First-principles data

## amorphous InGaZnO4 (cooled at 3 K/ps), O atom (bonded to 1 In, 2 Ga and 1 Zn; 2.87 Å from the defect) at an O vacancy holding one H (charge +1; as H on metal; the missing O was bonded to 2 In, 1 Ga and 1 Zn; nearest metals Ga at 1.6 Å, Zn at 2.0 Å, In at 2.2 Å, In at 2.6 Å and Zn at 3.3 Å)
r2SCAN results
remark: such values missed their lab check; a learned potential made the glass
quadrupole coupling C_Q of ¹⁷O: 1.95 MHz
field-gradient asymmetry η: 0.84